alpha-Al was studied in PW91, where its bulk modulus B equals 75 GPa. Experiment gives it a bulk modulus of 76 GPa (fcc, 298 K, from elastic constants). Ba₂Ti₂Co₂As₄O in I4/mmm, No. 139 was studied in GGA-PBE, where its lattice parameter a equals 4.038 Å, its unit cell dimension c equals 27.06 Å, its density ρ equals 6.051 g/cm3, its mean NN distance equals 2.510 Å, its shortest Ti nearest-neighbour distance equals 2.019 Å and its largest Ti–ligand distance in the first coordination shell equals 2.019 Å.